First-principles data

compound	case	theory	remark	ΔE_ads before reaction (negative if bound) [eV]	energy change of reaction, separated reactants to products after desorption [eV]	ΔE_rxn (separated reactants → adsorbed products, before desorption) [eV]	ΔE_des of the gaseous product [eV]
α-cristobalite SiO2(101) with 4.9 F per nm²	ligand transfer F* + GaCl3 → Cl* + GaFCl2, which hands Cl to a top Si atom (originally bonded to 3 O and 1 F), 1.63 nm² cell	HSE06-D3(BJ)//r2SCAN+rVV10	not checked against measurements	-0.53	0.84	0.22	0.62